Calculated properties

PbHgSe$_{2}$ (#166) / rSCAN / volume per atom: 26.5 Å3/atom
Ce$_{3}$ZrO$_{8}$ (#15), +2.4% (010) biaxial strain / PET-OMat-S (machine-learned potential) / energy relative to the unstrained structure: 14.72 meV atom⁻¹ / mean in-plane stress σ$_{∥}$ (positive = tensile): 6.933 GPa
InCu7O4 (P2/m), +2% uniaxial strain along [001] / MACE-MPA-0 (machine-learned potential) / volume per atom: 14.3 Å3/atom
Sc2Sn2S5, sheet / r²SCAN / average nearest-neighbour interatomic distance: 2.688 Å / thickness between the outermost atoms: 12.79 Å / lattice parameter along the a axis: 3.878 Å / ⟨d⟩ from the Sn site to its 6 NNs: 2.871 Å
CrTiCN (#160) / WC (remark: not the ground state) / net magnetic moment μ: 0.39 μB per atom
Sn$_{3}$Te$_{2}$ (#11) / GGA-PBE / volume per atom: 33.2 Å3/atom
GeSnSSe (#38), at p = 6 GPa / r²SCAN / volume per atom: 21.0 Å3/atom
MgZn$_{3}$O$_{4}$ (#215), under uniaxial strain of +3% in the [001] direction / GGA-PBEsol (remark: doubtful) / stress along the uniaxial loading direction (positive for tension): 1.884 GPa
Ba$_{3}$Ti$_{3}$O$_{8}$ (#12), under uniaxial strain of +2% in the [100] direction / GGA-PBE / lattice parameter along the a axis: 10.29 Å / lattice parameter b: 5.659 Å / unit-cell edge length c: 7.000 Å / D$_{calc}$: 5.572 g/cc / average nearest-neighbour interatomic distance: 2.154 Å / shortest bond length from O to its first coordination sphere: 1.903 Å
IrCuAl$_{2}$ (#123), biaxially strained by -3% in the (100) plane, cell otherwise fixed / GGA-PBEsol / DOS within ~0.2 eV of E$_{F}$: 0.276 states/eV per atom
In$_{2}$B$_{4}$N$_{3}$P$_{3}$ (#38), at p = 8 GPa / PBE+D3(BJ) / lattice parameter along the a axis: 5.731 Å / lattice parameter b: 3.151 Å / unit-cell edge length c: 17.03 Å / D$_{calc}$: 4.404 g/cc / average nearest-neighbour interatomic distance: 1.684 Å / shortest bond length from In to its first coordination sphere: 1.963 Å
In$_{3}$NPAs (#8), under uniaxial strain of -0.8% in the [001] direction / GGA-PBE / d$_{max}$ from P to its first coordination shell: 2.590 Å / average Poisson strain: 0.292 %